DFT results

α-bismuth niobate, neutral Nb vacancy defect, at the Nb-rich extreme | DFT (r2SCAN) | formation enthalpy 13.98 eV